Calculated properties

r2SCAN + transition-state theory with r2SCAN vibrations run on Ru2Si (Pnma), interstitial Si (remark: this method missed its lab check on diffusion in compounds; a lower path may exist) finished: log₁₀ of the defect's own diffusivity parallel to c (cm²/s, not multiplied by defect concentration) at 300 °C = -10.1
r2SCAN+rVV10 run on Si(100)-(2×1), with one H on each dimer atom, inhibitor layer of ethanol (bound by EtOH → C2H5O* + H*, opening a bond of the surface), 1.18 nm² cell, 0.8 molecules per nm² (remark: this layer may not form) finished: van der Waals footprint of the molecules as a fraction of the surface area = 0.16, diameter of the largest gap in the layer = 9.7 Å, ⟨z_top⟩ of the adsorbed molecules relative to the surface = 4.6 Å
scalar-relativistic LDA run on free pair of neutral vanadium and gallium atoms, lowest electronic state found, head-on collision, by centre-of-mass energy (remark: not checked against measurements) finished: distance of closest approach at 1000 eV = 0.527 Å, distance of closest approach at 3000 eV = 0.369 Å
ωB97M-V//r2SCAN+rVV10 run on ZrCp(NMe2)3 adsorbed on bare amorphous InGaZnO4, coverage 0.86 per nm², reacted: split into ZrC9H17N2 (on O and Zn) and C2H6N (on Ga), 1 Zr-N bond opened (remark: not checked against measurements; one small patch, and a learned potential made the glass; other products may be lower) finished: reactive adsorption energy from the gas (negative if exothermic) = -4.27 eV
ωB97M-V/SMD//B3LYP-D4 run on the aqueous cleavage of the Si-O bond of Si(OH)2-O in the ring Si(OH)2O(SiH2O)4 (a cluster model of SiO2) by acid hydrolysis with H3O⁺, 3 further explicit waters, etchant at 1 mol/L, associative path (remark: this method missed its lab check; probably too high, as the hydronium must stay beside the bond) finished: Gibbs energy of activation at 25 °C taken as the largest increase from the reactants or any preceding minimum = 87.4 kJ mol⁻¹, per-bond log10 TST rate (rate in s⁻¹) for 1 M etchant at T = 25 °C = -2.5, Eyring log(k_2/M⁻¹ s⁻¹) per bond at 25 °C and infinite dilution = -2.5
CCSD(T)//PBE0-D3(BJ) run on the gas-phase reaction ZnMe2 + H2S → ZnMe(SH) + CH4 (remark: not checked against measurements) finished: enthalpy change of the reaction at 298 K = -107.1 kJ mol⁻¹
ωB97M-V/SMD//B3LYP-D4 run on Ge–Si bond scission in aqueous Ge(SiH3)(OH)2-SiH3, a molecular model of SiGe, by H2O with the aid of H3PO4, 3 further explicit waters, etchant at 1 mol/L, direct path with no adduct (remark: this method missed its lab check) finished: reactant complex (RC) electronic energy relative to infinitely separated reactants = -53.6 kJ mol⁻¹, electronic energy of the first transition state relative to the separated reactants (Ge-O forms, Ge-Si breaks and H transfer) = 105.6 kJ/mol, electronic energy of the post-cleavage intermediate (new group on the central atom) minus the sum of the electronic energies of the isolated reactants = 103.7 kJ mol⁻¹, electronic energy of TS2 (H transfer) relative to the separated reactants = 123.7 kJ mol⁻¹, relative electronic energy of the product complex (separated reactants set to zero) = -65.4 kJ mol⁻¹
scalar-relativistic r2SCAN run on free pair of neutral lithium and yttrium atoms, lowest electronic state found, head-on collision, by centre-of-mass energy (remark: not checked against measurements) finished: distance of closest approach at 1 eV = 1.897 Å, distance of closest approach at 3 eV = 1.620 Å, distance of closest approach at 10 eV = 1.298 Å, distance of closest approach at 30 eV = 1.022 Å, distance of closest approach at 100 eV = 0.724 Å, distance of closest approach at 300 eV = 0.500 Å
ωB97X-D3(BJ) run on gaseous W(vinyl)Cl5⁻, doublet, anion of: pentachloro(vinyl)tungsten finished: ZPE = 1.308 eV
rev-vdW-DF2 run on bare Ru(0001), band of the umbrella of CH3 bonded to Ru and Si (2 modes per cell) at the reacting site before the step Cl* + SiMe3* → SiMe3Cl (earlier: SiMe3Cl dissociates at its bond to Cl), 1.0 nm² cell (remark: such values missed their lab check in r2SCAN+rVV10) finished: intensity-weighted average harmonic wavenumber = 1272 cm⁻¹
HSE06-D3//r2SCAN+rVV10 run on H2 on the (101) surface of α-cristobalite SiO2 carrying 4.9 Si–CH3 groups per nm², coverage 0.61 per nm², intact (remark: not checked against measurements) finished: adsorption energy E_ads (negative = exothermic) = -0.08 eV
rev-vdW-DF2 run on Ni(CH3CH(CH2)CH3)Cl adsorbed on Al/Ni-terminated NiAl(110) finished: closest Ni(ads)–Al(surf) contact = 2.39 Å, shortest bond between an Ni atom of the adsorbate and an Ni atom of the surface = 2.49 Å, closest C(ads)–Al(surf) contact = 2.35 Å, closest Cl(ads)–Al(surf) contact = 2.34 Å, Ni-C bond length of the adsorbed species = 1.94 Å, C–C bond length in the adsorbate = 1.53 Å
DD-r2SCAN run on monoclinic HfO2, C-on-O substitution (C_O), on the O site with 3 Hf neighbours at a mean 2.08 Å, net spin 0 μB at charge +4 and 1 μB at charge +3, in a metastable form at charge +4 (remark: it has rearranged away from the named sites; from an extrapolated curve; such barriers missed their lab check, and real ones can be far lower) finished: classical electron capture barrier at charge +4 from the configuration coordinate diagram = 1.41 eV
HSE06 + Boltzmann transport with a constant mean free path run on Sc3As2 (Pnma), r2SCAN structure, axes b < a < c (remark: the same calculation in r2SCAN missed its lab check; the mean Hall coefficient's sign depends on the scattering that is assumed; so anisotropic that a polycrystal's value can lie far from the mean) finished: initial slope dρ_H/dB of the ordinary Hall resistivity for B ∥ a at 295 K (negative if electron-like) = -2.85 ×10⁻¹⁰ m³/C, normal Hall coefficient at 295 K (low field along b, negative for n-type conduction) = 4.11 ×10⁻¹⁰ m³/C, normal Hall coefficient at 295 K in a weak magnetic field parallel to c (negative for n-type conduction) = -3.91 ×10⁻¹⁰ m³/C, orientation-averaged normal Hall coefficient at 295 K (low field, negative for n-type conduction) = -0.882 ×10⁻¹⁰ m³/C
rev-vdW-DF2 run on SiF3(a) → SiF2(a) + F(a) on the Ir(211) facet (remark: not checked against measurements) finished: reaction energy for separately adsorbed reactants and products = 0.42 eV
GGA-PBEsol run on wurtzite GaN alloyed with Lu at 33.3% of the cation sites, (0001) film at -2% biaxial strain, one quasi-random Ga32Lu16N48 cell, single domain (remark: not checked against measurements) finished: elastic tensor component C11 = 261 GPa, elastic tensor component C12 = 140 GPa, elastic tensor component C13 = 122 GPa, elastic tensor component C33 = 251 GPa, elastic tensor component C44 = 55 GPa
rev-vdW-DF2//r2SCAN+rVV10 run on otherwise clean GaAs(001)-β2(2×4) surface, reaction H2(g) + Cl* → H* + HCl(g) (exchange with a surface group; the molecule's H atom bonds to the surface group's Cl atom, and the rest of the molecule stays on the surface) at a surface Ga atom at the trench's edge, a neighbouring As bears H, 2.55 nm² cell (remark: not checked against measurements) finished: activation barrier from the adsorbed state = 1.36 eV, ΔE‡ measured from the infinitely separated reactants = 1.29 eV, E_a,rev (from adsorbed products) = 0.66 eV, overall activation energy, largest rise from any state to a later one, with desorption included = 1.36 eV
scalar-relativistic LDA run on free pair of neutral nickel and cesium atoms, lowest electronic state found, relative to the separate atoms (remark: not checked against measurements) finished: interatomic potential energy U(r) at r = 2.2 Å = -2.171 eV
r2SCAN+rVV10 run on gaseous diethoxy(methyl)silane (SiHMe(OEt)2), C atom (bonded to 3 H and C; one of 2 alike), isolated molecule finished: length of the C–H bond = 1.09 Å, carbon–carbon bond length = 1.51 Å
unimolecular rate theory on PBE0-D3(BJ) run on gaseous cyclo[C(C(CH2)(CH3))CHCHC(CH3)CHCH], 10 Pa in 100 Pa of N2 (remark: the same calculation in ωB97M-V missed its lab check on main-group rates; faster routes may be missing) finished: log k upper limit (base 10, k in s⁻¹) for total one-step unimolecular decomposition at 100 °C = -32.8, log k upper limit (base 10, k in s⁻¹) for total one-step unimolecular decomposition at 200 °C = -22.4, log k upper limit (base 10, k in s⁻¹) for total one-step unimolecular decomposition at 300 °C = -15.5, log k upper limit (base 10, k in s⁻¹) for total one-step unimolecular decomposition at 400 °C = -10.7, T at which k_uni,max = 0.01 s⁻¹ (upper bound, all one-step unimolecular decomposition channels) = 705 °C
LAK run on L12 VIr3 (remark: not checked against measurements) finished: total Fermi surface area, summed over both spins = 27.5 Å⁻², Fermi velocity averaged over the Fermi surface = 6.92 ×10⁵ m/s, N(E_F) = 0.399 states/(eV atom)
B2GP-PLYP-D3(BJ)//ωB97X-D3(BJ) run on gaseous IrOCl3⁻, doublet, anion of: trichlorooxoiridium (remark: a ground state's spin is unsure; spin-contaminated) finished: electronic energy of the quartet relative to the doublet = 0.32 eV
rev-vdW-DF2 run on one indium atom incorporated on the scandium sublattice of Al3Sc at 4.9 Å below the Al/Sc-terminated (111) face finished: h_In above the clean-surface top atomic plane = -4.79 Å, shift of In from its lattice site = 0.13 Å, shortest In–Al distance = 2.90 Å, Bader charge on In = -0.39 e, maximum host-atom displacement = 0.11 Å
CCSD(T)//ωB97X-D3(BJ) run on electron-attachment-induced SiH3 loss from gas-phase AlH(SiH3) giving AlH⁻ (remark: not checked against measurements) finished: E_th (thermochemical, 0 K) = 1.29 eV